Q: What does r²SCAN+rVV10 give for a Ge atom (in Br2Ge; bonded to 2 Br, and to 3 Cu of the surface) of reacted GeBr4 (split into Br2Ge (on Cu) and 2 × Br (on Cu)) on uncovered (111) face of copper (adsorbed at an areal density of 1.14/nm²) (remark: other products may be lower)?
A: The shortest bond length Ge-Br is 2.68 Å, the longest bond length Ge-Br is 2.75 Å, the shortest bond length Ge-Cu (to the surface) is 2.37 Å, the longest bond length Ge-Cu (to the surface) is 2.78 Å and the height above the adsorbate-free surface's top heavy atom is 2.1 Å.